Simulation summary

According to PBE, TaVTe8 in P422 (+2.4% biaxial strain in the (110) plane) has a net magnetic moment μ of 0.07 μ_B/atom.
According to PBE, TmYAg2 in Fm-3m (-0.75% biaxial strain in the (111) plane) has an average DOS within approximately ±0.2 eV of the Fermi level of 2.350 states/eV per atom, an average electron speed at the Fermi level of 1.587 10⁵ m/s, a near-E_F spin polarization of -72.79 %, a largest single-site spin moment (m_max) of 1.328 μ_B, an E_strain of 0.998 meV per atom and an average in-plane stress (tensile positive) of -0.829 GPa.